First-principles data

We ran BEEF-vdW, on RPBE's structures on the (001) surface of MnFe2Ge3 in Cmmm and found that its adsorption energy of COOH by BEEF-vdW is -0.79 eV, its adsorption energy of COOH less that of HCOO by BEEF-vdW is 0.62 eV and its adsorption energy of HCOO by BEEF-vdW is -1.41 eV. We ran BEEF-vdW, on RPBE's structures on the (0001) surface of CuGeSbSe in R3m, No. 160 and found that its adsorption energy of COOH by BEEF-vdW is 0.36 eV, its adsorption energy of COOH less that of HCOO by BEEF-vdW is 0.60 eV and its adsorption energy of HCOO by BEEF-vdW is -0.24 eV.